First-principles data

Formula & Space group & System & Theory & Remark & Result \\
\hline
tantalum nitride (TaN) & P-62m, hexagonal & vacancy-assisted aluminum migration, on Ta's site, paired with a vacancy of Ta & DFT (r2SCAN) & - & Bader charge of Al (at the transition state) 2.42 e; magnetic moment of Al (at the transition state) 0 μB; relaxation volume (at the transition state) -1.9 Å³; shortest Al-N distance (at the transition state) 1.91 Å \\
aluminum arsenide (AlAs) & - & vacancy–carbon defect pair (Vac_As–C_As), charge 0 & DFT (r2SCAN) & - & Bader charge of Al (one atom 4.1 Å from the defect's centre) 1.42 e; Bader charge of As (mean over 5 atoms 5.2 Å from the defect's centre) -1.98 e; Bader charge of Al (one atom 5.8 Å from the defect's centre) 1.99 e; Bader charge of As (one atom 5.9 Å from the defect's centre) -1.99 e \\
alpha-alumina & - & lanthanum–germanium defect pair (La_Al–Ge_Al), charge -1 & DFT (r2SCAN) & - & Bader charge of Al (one atom 4.3 Å from the defect's centre) 2.52 e \\
cobalt disilicide (CoSi2) & Fm-3m, cubic & (111) cleavage with Al replacing Co atoms at the fracture plane, fluorite-type structure, 2.05 Al per nm² or 1 per 4 primitive cells of the plane, neutral cell, cut between atomic planes 1.53 Å apart, with Si outermost on both sides, with Al on the relaxed surface after cleaving & DFT (r2SCAN) & - & Bader charge of Al 1.66 e; shortest Al-Si distance 2.411 Å; height of Al above the outermost host atom -0.07 Å \\
cubic yttrium oxide & - & oxygen–aluminum defect pair (O_i–Al_Y), charge +2, on the Y site with 6 O at 2.25 to 2.33 Å, atom: Al with 5 O at 1.83 to 1.95 Å, part of the defect & DFT (r2SCAN) & - & Bader charge of Al (ground state) 2.49 e \\
AlN(0001) with 3/4 ML of F (1 ML = one per top-layer Al atom) & - & surface Al atom (bonded to 3 N, and to Cl of the adsorbate; 1.7 Å below the adsorbate-free surface's top heavy atom) beside reacted SiMe3Cl (split into C3H9Si (on F) and Cl (on Al)), coverage 1.00 per nm² & r²SCAN on r²SCAN+rVV10 geometries & the slab has an unscreened polarization field; other products may be lower & Bader charge of Al (ground state) 2.40 e; Bader charge of Al (with the core hole, counting its charge) 2.66 e \\
tetragonal strontium titanate & - & hydrogen–aluminum defect pair (H_i–Al_Ti), charge 0, atom: Al with 6 O at 1.86 to 1.95 Å, part of the defect & DFT (r2SCAN) & - & Bader charge of Al (ground state) 2.52 e \\
palladium silicide (Pd2Si) & P-62m, hexagonal & aluminum diffusing interstitially & DFT (r2SCAN) & - & Bader charge of Al (at the transition state) 1.98 e; magnetic moment of Al (at the transition state) 0 μB; relaxation volume (at the transition state) 24.8 Å³; shortest Al-Pd distance (at the transition state) 2.35 Å; shortest Al-Si distance (at the transition state) 2.43 Å \\